According to rev-vdW-DF2, AlClF adsorbed on the Al-terminated Al3Ta(110) surface has a shortest bond from adsorbate Al to surface Ta of 2.63 Å, a shortest bond from adsorbate Al to surface Al of 2.77 Å, a shortest bond from adsorbate F to surface Al of 1.94 Å, a Al-Cl bond length within the adsorbate of 2.13 Å and a Al-F bond length within the adsorbate of 1.82 Å.